Calculated properties

C6H5N3OS (P21) by HSE06 => computed band gap 3.5 eV
Sr4IrSn (C2/c) by r2SCAN => computed band gap 0.0 eV